r2SCAN+U+rVV10 run on triclinic MnBaGe2Cl8 in P-1, #2 finished: opposite-spin valence band edge below the VBM = 0.19 eV, opposite-spin conduction band edge above the CBM = 0.08 eV
DFT (r2SCAN) run on tetragonal ZnAg2Pd in P4/mmm, #123 (remark: metallic, and in good metals electrons carry most of the heat) finished: Pugh's ratio B/G = 2.76, longitudinal sound velocity = 4.30 km/s, transverse acoustic velocity = 2.12 km/s, v_m = 2.38 km/s, T_D = 284 K, κ_ph,min = 0.76 W/mK
DFT (r2SCAN) run on orthorhombic Np3PN6 in Cmc2_1, #36 finished: effective density of states in the valence band at 300 K = 1.9e+20 per cm³, splitting between the top valence band and the next same-spin band = 0.03 eV, E_VBM − E_VBM(opposite spin) = 1.05 eV
r2SCAN+rVV10 run on monoclinic ZnCs4H6 in Cm, #8 finished: average Cs Bader charge = 0.77 e, average Zn Bader charge = 0.60 e, average H Bader charge = -0.62 e